DFT results

| Formula | Space group | Case | Method | Remark | Result |
|---|---|---|---|---|---|
| AgHoO2 | R-3m | on the lattice of NaHoO2 | r2SCAN meta-GGA | - | net moment 1.00 μB/atom |
| C5H4N2O3Se2 | P-1 | at 2 GPa | rVV10 | doubtful | hole mass (harmonic mean over directions) 1.993 m_e |